Crystal & Case & Method & Remark & Result \\
\hline
5-layer stack of WSe2 in AbA CaC AcA CaC AcA stacking & stacking written from the bottom layer up, anion sites capitalized & LDA & not checked against measurements & fixed lattice constant (a = a$_{monolayer}$) 3.252 Å; electrostatic potential difference (vacuum above minus vacuum below) 66.2 mV; P_2D (out of plane, positive upward) 0.586 pC/m \\
a parallel bilayer of BN sliding from Ab Bc to Ab Ca stacking & under a vertical pressure of 1 GPa, sites lettered from the bottom, anions in capitals & optB86b-vdW & not checked against measurements & fixed lattice constant (a = a$_{monolayer}$) 2.510 Å; change in the electrostatic potential step (top vacuum minus bottom vacuum) -341.5 mV; switchable vertical polarization in 2D (half the absolute difference in areal dipole density between the two states) 1.512 pC/m; 2D elastic tensor component C$_{11}$ of one layer 289.3 N/m; 2D elastic tensor component C$_{12}$ of one layer 63.8 N/m \\